4H-silicon carbide, substitutional F impurity at the C site paired with a substitutional Sc impurity at the Si site, 4H polytype, charge +1, spin 1/2, on the hexagonal site of C and the quasi-cubic site of Si, about Cs symmetry, nucleus: Sc with 4 C at 2.08 to 2.94 Å and 1 F at 2.12 Å, part of the defect, 3.0 Å from the atom with the most spin; PBEsol on HSE06 geometries; local spin population from Voronoi analysis: 0.101 electrons
monoclinic hafnium dioxide in P2₁/c, monoclinic, substitutional Lu impurity at the Hf site paired with a substitutional Ti impurity at the Hf site, charge +2, spin 3/2, about C1 symmetry, nucleus: Ti with 7 O at 1.83 to 2.21 Å, part of the defect, 2.12 Å from the atom with the most spin; r2SCAN on HSE06 geometries; local spin population from Voronoi analysis: -0.055 electrons
θ-aluminium oxide, substitutional Hf impurity at the Al site paired with a substitutional Si impurity at the Al site, charge -1, spin 1/2, on the Al site with 4 O at a mean 1.77 Å and the Al site with 6 O at a mean 1.93 Å, about Cs symmetry, nucleus: Hf with 6 O at 2.03 to 2.35 Å, part of the defect and with the most spin; hybrid DFT (HSE06); local spin population from Voronoi analysis: 0.306 electrons; Ns↑ − Ns↓ in the atom's PAW sphere: 0.003 electrons; p-projected spin magnetization within the atom's PAW sphere: 0.007 electrons; integrated d spin density inside the atomic PAW sphere: 0.221 electrons
monoclinic zirconium oxide in P2₁/c, monoclinic, substitutional Cl impurity at the O site paired with a substitutional Nb impurity at the Zr site, charge +1, spin 1/2, on the O site with 3 Zr at a mean 2.09 Å, about C1 symmetry, nucleus: Zr with 7 O at 2.04 to 2.26 Å, 3.35 Å from the atom with the most spin; PBEsol on HSE06 geometries; local spin population from Voronoi analysis: 0.016 electrons
zincblende gallium(III) phosphide, substitutional Mn impurity at the Ga site, charge 0, spin 2, about C3v symmetry, nucleus: P with 4 Ga at 2.35 to 2.36 Å, 5.95 Å from the atom with the most spin, mean of 6 alike; DD-PBE0 on HSE06 geometries; local spin population from Voronoi analysis: 0.006 electrons
HfZrO₄ (HZO) in Pc, monoclinic, substitutional Si impurity at the Hf site paired with a substitutional Si impurity at the Hf site, polar orthorhombic phase, Hf and Zr in alternate (001) planes, charge -1, spin 1/2, about C1 symmetry, nucleus: Hf with 7 O at 2.01 to 2.27 Å, 3.42 Å from the atom with the most spin; DD-PBE0 on HSE06 geometries (remark: this charge is never the stable one); local spin population from Voronoi analysis: 0.065 electrons
hexagonal La2O3 in P-3m1, Cu on La's site, charge -1, spin 1/2, about Cs symmetry, nucleus: La with 7 O at 2.34 to 2.94 Å, 5.01 Å from the atom with the most spin; PBEsol on HSE06 geometries; local spin population from Voronoi analysis: 0.006 electrons
silicon-I, substitutional S, charge +1, spin 1/2, about Td symmetry, nucleus: Si with 4 Si at 2.34 to 2.37 Å, 2.34 Å from the atom with the most spin, mean of 12 alike; PBEsol on HSE06 geometries; local spin population from Voronoi analysis: 0.009 electrons